First-principles data

La<sub>2</sub>Ru<sub>2</sub>Sn<sub>2</sub>C (C2/m) by r2SCAN => elastic tensor component C<sub>46</sub> 2.1 GPa